At the r2SCAN level, heavily gallium-doped Si3Ge (P-4m2) with 4.17% silicon-site substitution (1.5×10²¹ cm⁻³) (ordered alloy, periodic array of neutral dopants, site beside 2 Si and 2 Ge, at the undoped r2SCAN lattice, site symmetry mm2, no spin-orbit coupling) (remark: not checked against measurements; another form is close in energy, and other methods may prefer it) shows a number of delocalised holes introduced per dopant of 1.
According to HSE06 on r2SCAN+rVV10 geometries, 2H-MoS2 (P63/mmc) with V on 12.5% of the Mo sites (2.3×10²¹ cm⁻³) (bulk layered crystal, periodic array of neutral dopants, at the undoped r2SCAN+rVV10 lattice, no spin-orbit coupling) (remark: not checked against measurements) has a number of delocalised holes introduced per dopant of 1 and a calculated bandgap of the undoped material of 1.489 eV.